Simulation summary

[rev-vdW-DF2] bare rutile TiO2(110), ordered monolayer of the phosphonic acid C7H9O3P (R-PO(OH)2 → RPO3H* + H*, R = benzyl, H* on a surface anion), 3.49 molecules per nm², 2 per cell (remark: sensitive to the slab's thickness; protons moved, so the layer isn't quite the equation's product): avg. no. of bonds to substrate = 1.5 per molecule, bond length ⟨r(O_mol–Ti_surf)⟩ = 2.08 angstrom
[r²SCAN+rVV10] α-Bi2Se3, Ag_i: Bader charge of the Ag atom in charge state +1 = 0.39 e
[PBEsol with a finer k-mesh on r²SCAN+rVV10 geometries] hexagonal wurtzite AlN(0001) slab between the Ti-terminated (111) surfaces of two TiN electrodes shorted together, 8 cation planes thick, rock-salt TiN strained to fit the film, abrupt single-domain model, with 1/3 N added for each outermost cation at its top interface, at the bottom electrode (remark: the same calculation in r2SCAN+rVV10 missed its lab check; includes any change in the interface's bonding): n-type SBH difference between polarization states (away from minus toward the electrode) = -0.28 eV
[hybrid DFT (HSE06)] wurtzite ZnO (P63mc), Rh on Zn's site, in its lowest form at each charge (remark: not checked against measurements): E_f(strained) − E_f(unstrained) for q = +1 at EF = E_VBM, hydrostatic ΔV/V0 = -1.5% = 113 meV, E_f(strained) − E_f(unstrained) for q = +1 at EF = E_VBM, hydrostatic ΔV/V0 = +1.5% = -113 meV, formation energy at -2% (001) biaxial strain relative to the unstrained crystal, charge state +1, Fermi level at the valence band maximum = 337 meV, formation energy at +2% (001) biaxial strain relative to the unstrained crystal, charge state +1, Fermi level at the valence band maximum = -329 meV, formation enthalpy change of the defect in charge state +1 with uniaxial loading along [100] to -1% strain, preferred orientation, Fermi energy at the valence-band edge = 62 meV, formation enthalpy change of the defect in charge state +1 with uniaxial loading along [100] to +1% strain, preferred orientation, Fermi energy at the valence-band edge = -33 meV
[DLPNO-CCSD(T)/CBS//B3LYP-D4 plus ωB97M-V/SMD solvation] aqueous hydrolysis of the silicon model compound Si(SiH3)F2-SiH3 at the Si-Si bond, 4 additional explicit water molecules, pure water, associative mechanism (remark: this method missed its lab check): Gibbs free energy of association of the separated reactants into the reactant complex at 25 °C = 29.8 kJ/mol, free energy of TS1 (Si–O formation with H transfer) relative to the isolated reactants at 25 °C = 52.9 kJ/mol, Gibbs free energy change for forming the intermediate adduct from the separated reactants at 25 °C = 42.2 kJ/mol, G(TS2) − G(separated reactants) for Si–Si cleavage with H transfer at 25 °C = 89.4 kJ/mol, Gibbs free energy change from the separated reactants to the product complex at 25 °C = -96.8 kJ/mol
[r²SCAN on r²SCAN+rVV10 geometries] a-HfO2 with OH coverage of 6.7 nm⁻², N atom (bonded to 2 C and Si, and to Hf of the surface) of intact adsorbed SiH3(NMe2), adsorption density 0.84 nm⁻² (remark: one small patch, and a learned potential made the glass): Bader charge on N in the ground state = -1.51 e, Bader charge of N with the core hole (hole charge included) = -1.32 e, increase in the adsorbate's Bader electron population with the core hole (an overestimate of the charge transfer) = 0.15
[r²SCAN-D4/SMD//B3LYP-D4] oxidation of the Si-Si bond of cluster-model silicon, SiH3-SiH3, by H2O2 in water, with 2 extra water molecules treated explicitly, 1 mol L⁻¹ etchant, oxidation via a multistep mechanism (remark: this method missed its lab check; the change with temperature is unreliable): log10 of the per-bond transition state theory rate in s⁻¹ at 80 °C in 1 M etchant = -5.4
[r²SCAN+rVV10] bare surface of noncrystalline Al2O3, etch step *OH + *OH → *O + H2O(g) (H2O forming from OH and a neighbouring OH; once the site has reacted with 2 HF), at a site with one O that starts bonded to H at 0.97, Al at 1.86 and Al at 1.87 Å, whose 0.97 Å bond breaks, 1.11 nm² cell (remark: not checked against measurements; one patch of a glass that a learned potential made; the initial surface may have a lower form): reaction energy (products separated) = 1.77 eV, ΔE_rxn to the adsorbed (pre-desorption) products = 1.27 eV
[hybrid DFT (HSE06)] InGaZnO4 (P2/m), Li on Zn's site next to Zn on Ga's site, Ga and Zn ordered in rows, charge -1, spin 1/2, about C1 symmetry, nucleus: Zn with 5 O at 1.98 to 2.24 Å, part of the defect, 2.01 Å from the atom with the most spin: eQV_zz/h (⁶⁷Zn) = 8.74 MHz, asymmetry of the EFG tensor = 0.44, Voronoi atomic spin population ρ = -0.003 electrons, atomic s spin population ρs (PAW sphere) = -0.004 electrons, p-orbital spin population in the atom's PAW sphere = -0.006 electrons, integrated d spin density inside the atomic PAW sphere = 0.006 electrons
[DFT (r2SCAN)] amorphous indium gallium zinc oxide with an atomic ratio of In:Ga:Zn = 3:1:1, O atom (bonded to 4 In; 3.74 Å from the defect) at an O vacancy with one H 2.7 Å away (charge -1; as H on metal; the missing O was bonded to 4 In; the metals nearest to the vacant site are In at 1.9 Å, In at 2.3 Å, In at 2.6 Å, In at 2.7 Å and In at 2.8 Å) (remark: such values missed their lab check; a learned potential made the glass; it may ionize in a larger cell; metals trap two of the electrons, and in HSE06 such forms are almost never as stable as charge +1): ¹⁷O C_Q = -2.23 MHz, asymmetry ηQ of the quadrupole coupling tensor = 0.67
[r²SCAN+rVV10] freestanding (101)-oriented tetragonal Hf0.5Zr0.5O2 (P42/nmc) thin film with a thickness of 6 cation layers, indexed on a 3.6 × 3.6 × 5.2 Å cell, Hf and Zr in alternate planes, bare, doped with 1 N for O and 1 F for O per 45 Å² cell, dopants in the middle layers (remark: not checked against measurements; the doped film is only metastable): min. N–F dist. = 4.31 angstrom, mean change of the bond vectors well away from the dopants = 0.07 angstrom
[optB86b-vdW on r²SCAN geometries] AlCTa2 (P63/mmc, hexagonal), vanadium diffusion via vacancies, substitutional on the Al site, paired with V_Al: magnetic moment of V at the transition state = 0 Bohr magnetons
[RPBE on rescaled r²SCAN geometries] Al3Cu2 (P-3m1, trigonal), free-standing (10-10) nanofilm (thickness 1.84 nm), 16-atomic-layer slab, Al termination on both surfaces, 300 K, current ∥ [1-210] (remark: not checked against measurements): ballistic electrical conductance per unit width with a rigid -0.2 eV shift of the Fermi level = 14.0 G₀/nm, ballistic electrical conductance per unit width with a rigid -0.1 eV shift of the Fermi level = 13.6 G₀/nm, ballistic electrical conductance per unit width with a rigid +0.1 eV shift of the Fermi level = 14.5 G₀/nm, ballistic electrical conductance per unit width with a rigid +0.2 eV shift of the Fermi level = 14.5 G₀/nm
[r²SCAN+rVV10] isolated Co_ad on Ir(111) with a 1/4 ML O adlayer (remark: this method missed its lab check on metal adatoms; the adatom is metastable, as it's lower once it enters or rearranges the surface; functionals disagree on its spin; the added element's arrangement is assumed): Ead, free-atom reference (negative for exothermic adsorption) = -3.837 eV
[LAK on r²SCAN geometries] In-Zn-O in the amorphous phase (In:Zn at. ratio 1:2), Zn atom (bonded to 4 O; 3.32 Å from the defect) at interstitial H (charge -1; as a hydroxyl; nearest metals Zn at 2.7 Å, In at 2.7 Å, Zn at 2.8 Å, Zn at 3.1 Å and Zn at 3.1 Å) (remark: such values missed their lab check; a learned potential made the glass; it may ionize in a larger cell; metals trap two of the electrons, and in HSE06 such forms are almost never as stable as charge +1; includes a lasting rearrangement of the glass; the sign means little, as η is near 1): ⁶⁷Zn quadrupolar coupling constant C_Q = -10.6 MHz
[r²SCAN on HSE06 geometries] zinc-blende GaP, (S_P–V_Ga) defect complex, charge -1, spin 1/2, about Cs symmetry, nucleus: P with 4 Ga at 2.36 to 2.38 Å, 3.97 Å from the atom with the most spin, mean of 2 alike: Voronoi atomic spin population ρ = 0.022 electrons
[DFT (r2SCAN)] In-Zn-O in the amorphous phase (In:Zn at. ratio 5:1), O atom (bonded to 3 In and 1 Zn; 3.31 Å from the defect) at an O vacancy (charge +2; the missing O was bonded to 4 In; nearest metals In at 2.3 Å, In at 2.7 Å, In at 2.7 Å, In at 2.9 Å and In at 3.5 Å) (remark: not checked against measurements; a learned potential made the glass; includes a lasting rearrangement of the glass; without the cell's charged background, about 0.2 eV higher per unit of positive charge; with the core hole its sign may differ): O 1s BE shift (initial state only) vs. mean O BE of the defect-free film = 0.20 eV, ΔEB(O 1s, initial state) with respect to the same site in the defect-free cell = 0.05 eV
[LAK + Landauer transport] Σ9 (221) symmetric tilt grain boundary about the [1-10] axis in CsCl-type RuAl with P in place of Ru, 1.25 solute atoms/nm² (remark: the same calculation in r2SCAN missed its lab check on pure metals' clean boundaries; may not be converged): excess specific resistance relative to the clean boundary = 0.283 fΩ m², ASR (area-specific resistance) = 1.18 fΩ m², mean reflection coefficient for electrons = 62.0 %, specific Landauer conductance (per unit area) = 0.5234 ×10¹⁵ S/m²
[PBE0-D3(BJ) on r²SCAN+rVV10 geometries] non-crystalline Y2Si2O7, one Kr atom, most stable location in one simulation box, center-to-nearest-atom distance in undisturbed glass: 2.5 Å, shortest contact: Kr···O 2.76 Å (remark: not checked against measurements; a learned potential made the glass): dissolution energy (referenced to the free gas, negative if favorable) = 0.73 eV
[HSE06 on r²SCAN+rVV10 geometries] polar Pca2₁ orthorhombic ZrO2, (011) film at 0% in-plane biaxial strain, single-domain switching via the tetragonal structure: theoretical E_gap (at the transition state) = 5.85 eV
[hybrid DFT (HSE06)] h-BN (P63/mmc), Mg on B's site next to Si on B's site, at the measured lattice, charge +1, spin 1/2, about C1 symmetry, nucleus: B with 3 N at 1.43 to 1.44 Å, 1.43 Å from the atom with the most spin (remark: in a test radical the isotropic part was over 25% off the all-electron value): smallest-magnitude principal value of the ¹¹B hyperfine tensor = -10.5 MHz, principal ¹¹B hyperfine coupling constant with the second-largest absolute value = -22.9 MHz, largest-magnitude principal value of the ¹¹B hyperfine tensor = -25.9 MHz, core-polarization contribution to the ¹¹B isotropic hyperfine coupling constant = 0.90 MHz
[hybrid DFT (HSE06)] diamond (C), (Be_C–Si_C) defect complex, lowest-energy configuration for each charge state (remark: the pair may not be bound): minimum principal component of the elastic dipole tensor, charge state -2, Fermi level at the valence band maximum (positive for expansion) = 34.9 eV, second-largest principal value of the elastic dipole tensor Pij at q = -2 with the Fermi level at the valence band edge (positive sign for expansion) = 37.6 eV, P_max(q = -2, EF = E_VBM), largest eigenvalue of the elastic dipole tensor (positive = expansion) = 37.6 eV
[RPBE//r²SCAN+rVV10] α-AlF3(01-12), five-coordinated site, ligand transfer F* + GeCl4 → Cl* + GeFCl3, which hands Cl to a top Al atom (originally bonded to 5 F), in-plane supercell area: 1.92 nm2 (remark: not checked against measurements): most strongly bound state energy found, relative to the isolated reactants = 0.17 eV
[G0W0@ωB97X-D3(BJ)//ωB97X-D3(BJ)] gaseous Ga(OH)(Me-amd)2, name: bis(N,N'-dimethylacetamidinato)(hydroxo)gallium (remark: not checked against measurements): binding energy of occupied level 20 counted down from the HOMO, degenerate levels counted once = 17.5 eV, binding energy of occupied level 21 counted down from the HOMO, degenerate levels counted once = 21.0 eV, binding energy of occupied level 22 counted down from the HOMO, degenerate levels counted once = 22.9 eV, binding energy of occupied level 23 counted down from the HOMO, degenerate levels counted once = 23.8 eV, binding energy of occupied level 24 counted down from the HOMO, degenerate levels counted once = 24.0 eV, binding energy of occupied level 25 counted down from the HOMO, degenerate levels counted once = 24.2 eV